LAK + Landauer transport run on Mg substituting for Cu at the Σ5 (310)[001] symmetric tilt grain boundary in θ-CuAl2, 1.1 solute atoms per nm² (remark: the same calculation in r2SCAN missed its lab check on pure metals' clean boundaries; may include another fault beside the boundary; may not be converged) finished: specific resistance added to the clean boundary's = 0.083 fΩ m², specific resistance = 0.607 fΩ m², mean electron reflection probability = 35.6 %, Landauer conductance per area = 0.5857 ×10¹⁵ S/m²
PBEsol + Landauer transport run on F at the Σ13 (431)[-111] symmetric tilt grain boundary in fcc Cu, substituting for Cu, 1.02 solute atoms per nm² (remark: the same calculation in r2SCAN missed its lab check on pure metals' clean boundaries; may not be converged) finished: specific resistance added to the clean boundary's = 0.088 fΩ m², specific resistance = 0.228 fΩ m², mean electron reflection probability = 20.9 %, Landauer conductance per area = 0.9158 ×10¹⁵ S/m²
PBEsol + Landauer transport run on Ti at the Σ3 (112)[1-10] symmetric tilt grain boundary in fcc Ir, substituting for Ir, 5.52 solute atoms per nm² (remark: the same calculation in r2SCAN missed its lab check on pure metals' clean boundaries; the solute hardly binds there; the solute's site lies off the boundary plane; may not be converged) finished: specific resistance added to the clean boundary's = 0.355 fΩ m², specific resistance = 0.917 fΩ m², mean electron reflection probability = 64.8 %, Landauer conductance per area = 0.7067 ×10¹⁵ S/m²
LAK + Landauer transport run on N at the [1-10]-tilt Σ3 (111) symmetric grain boundary in bcc W, interstitial impurity, 5.75 impurity atoms per nm² (remark: the same calculation in r2SCAN missed its lab check on pure metals' clean boundaries; the functionals differ widely on the added resistance; may not be converged) finished: specific resistance added to the clean boundary's = 0.52 fΩ m², specific resistance = 2.19 fΩ m², mean electron reflection probability = 61.8 %, Landauer conductance per area = 0.2817 ×10¹⁵ S/m²
LAK + Landauer transport run on Ti substituting for Si at the (101) twin boundary in MnP-type NiSi, 0.99 solute atoms per nm² (remark: the same calculation in r2SCAN missed its lab check on pure metals' clean boundaries; a lower structure may exist; may not be converged) finished: specific resistance added to the clean boundary's = 0.48 fΩ m², specific resistance = 2.23 fΩ m², mean electron reflection probability = 57.9 %, Landauer conductance per area = 0.2600 ×10¹⁵ S/m²
r2SCAN + Landauer transport run on Mg-decorated Σ5(001) twist GB in fcc-Rh, on Rh sites, solute coverage 1.38 atoms/nm² (remark: this method missed its lab check on pure metals' clean boundaries; may not be converged) finished: specific resistance added to the clean boundary's = 0.058 fΩ m², specific resistance = 0.456 fΩ m², mean electron reflection probability = 52.1 %, Landauer conductance per area = 1.141 ×10¹⁵ S/m²
r2SCAN + Landauer transport run on W on Si sites of the (131) twin boundary in the C54 polymorph of TiSi2, 1.37 solute atoms per square nanometre, a-axis shortest, c-axis longest (remark: this method missed its lab check on pure metals' clean boundaries; may not be converged) finished: specific resistance added to the clean boundary's = -0.020 fΩ m², specific resistance = 1.92 fΩ m², mean electron reflection probability = 54.5 %, Landauer conductance per area = 0.2837 ×10¹⁵ S/m²
r2SCAN + Landauer transport run on Mg at the (11-22)[1-100] symmetric tilt grain boundary in hcp Ru, substituting for Ru, 1.06 solute atoms per nm² (remark: this method missed its lab check on pure metals' clean boundaries; may not be converged) finished: specific resistance added to the clean boundary's = 0.095 fΩ m², specific resistance = 0.487 fΩ m², mean electron reflection probability = 45.0 %, Landauer conductance per area = 0.9246 ×10¹⁵ S/m²
r2SCAN + Landauer transport run on Ni segregated at the fcc Al Σ5 (210)[001] symmetric tilt GB, interstitial impurity, 1.12 impurity atoms per nm² (remark: this method missed its lab check on pure metals' clean boundaries; may not be converged) finished: specific resistance added to the clean boundary's = 0.026 fΩ m², specific resistance = 0.463 fΩ m², mean electron reflection probability = 39.5 %, Landauer conductance per area = 0.8543 ×10¹⁵ S/m²
LAK + Landauer transport run on tin on the Al sublattice at the Σ3 (111)[1-10] symmetric tilt grain boundary in NiAl with the CsCl structure, solute coverage 1.76 atoms/nm² (remark: the same calculation in r2SCAN missed its lab check on pure metals' clean boundaries; may not be converged) finished: specific resistance added to the clean boundary's = 0.002 fΩ m², specific resistance = 0.720 fΩ m², mean electron reflection probability = 43.7 %, Landauer conductance per area = 0.6073 ×10¹⁵ S/m²
LAK + Landauer transport run on Sc at the Σ9 (221)[1-10] symmetric tilt boundary in body-centred cubic Mo, on Mo sites, solute coverage 1.12 atoms/nm² (remark: the same calculation in r2SCAN missed its lab check on pure metals' clean boundaries; may not be converged) finished: specific resistance added to the clean boundary's = -0.041 fΩ m², specific resistance = 0.903 fΩ m², mean electron reflection probability = 51.0 %, Landauer conductance per area = 0.5644 ×10¹⁵ S/m²
PBEsol + Landauer transport run on zinc on the Ru sublattice at the Σ3 (111)[1-10] symmetric tilt grain boundary in RuAl with the CsCl structure, solute coverage 1.62 atoms/nm² (remark: the same calculation in r2SCAN missed its lab check on pure metals' clean boundaries; may not be converged) finished: specific resistance added to the clean boundary's = 0.34 fΩ m², specific resistance = 1.84 fΩ m², mean electron reflection probability = 71.8 %, Landauer conductance per area = 0.3913 ×10¹⁵ S/m²
LAK + Landauer transport run on substitutional Mg on the Sc sublattice at the Σ11 (113)[1-10] symmetric tilt boundary in L12 Al3Sc, solute coverage 0.9 atoms/nm² (remark: the same calculation in r2SCAN missed its lab check on pure metals' clean boundaries; may not be converged) finished: specific resistance added to the clean boundary's = -0.090 fΩ m², specific resistance = 1.68 fΩ m², mean electron reflection probability = 49.0 %, Landauer conductance per area = 0.2910 ×10¹⁵ S/m²
PBEsol + Landauer transport run on Cu substituting for Co at the Σ9 (221)[1-10] symmetric tilt grain boundary in fluorite CoSi2, 2.36 solute atoms per nm² (remark: the same calculation in r2SCAN missed its lab check on pure metals' clean boundaries; may not be converged) finished: specific resistance added to the clean boundary's = 0.060 fΩ m², specific resistance = 1.96 fΩ m², mean electron reflection probability = 61.6 %, Landauer conductance per area = 0.3148 ×10¹⁵ S/m²